| compound | symmetry | system | theory | remark | result |
|---|---|---|---|---|---|
| Sn7SSe5Te | R3m | - | r2SCAN meta-GGA | - | theoretical smallest direct gap 0.282 eV |
| rhombohedral silver gold selenide Ag3AuSe2 | R32, rhombohedral | ε_[11-20] = -2%, uniaxial | r2SCAN meta-GGA | - | energy relative to the unstrained cell 0.617 meV/atom; uniaxial stress, positive in tension -0.429 GPa |
| orthorhombic intermetallic Ag2Al | Cmmm, orthorhombic | - | HSE06 hybrid DFT | - | density of states within about 0.2 eV of the Fermi level 0.247 states/eV per atom |
| BaCaOsO6 | P3 | - | optB86b-vdW | - | volume 13 Å³/atom |
| InSb-IV | Cmcm, orthorhombic | - | HSE12s | - | density of states within about 0.4 eV of the Fermi level 0.310 states/eV per atom |
| orthorhombic RbKH2I4 | I222, orthorhombic | - | GGA-PBEsol | - | bulk modulus 10 GPa |
| cubic intermetallic TiNbV4 | F-43m, cubic | - | r2SCAN meta-GGA | - | lowest optical phonon at the zone centre (negative if imaginary) 78.02 cm⁻¹ |
| trigonal tin lead silicide Sn2PbSi | P3m1, trigonal | - | r2SCAN meta-GGA | - | volume 33 Å³/atom |
| tetragonal intermetallic W2Cu3Zn | P4/mmm, tetragonal | - | MVS | - | density of states within about 0.2 eV of the Fermi level 0.434 states/eV per atom |
| hexagonal InGaSSe | P6_3mc, hexagonal | [1-100], [0001] shear strain component = +2.25% | r2SCAN+D3(BJ) | - | lowest optical phonon at the zone centre (negative if imaginary) 17.14 cm⁻¹ |
| monoclinic zirconium titanium selenide ZrTiSe4 | P2/m, monoclinic | - | rVV10 | without LO-TO splitting | top optical phonon 264 cm-1 |
| trigonal Sc2O2S | P-3m1, trigonal | - | DD-RSH-CAM | - | theoretical band gap 3.9 eV |